crystal & symmetry & functional & mixing energy relative to Rh and Pt in the Fm-3m structure [meV per atom] \\
\hline
tetragonal Pt3Rh5 & I4/mmm & PET-OMAD-S (machine-learned potential) & -27.61 \\